DFT results

rVV10 run on C10H8As3O6Ta [C2] finished: enthalpy of formation = -0.3 eV atom⁻¹
PET-OMAD-S (machine-learned potential) run on trigonal LaScAg2Cd2P4 [P3m1, no. 156] finished: enthalpy of formation = -0.6 eV atom⁻¹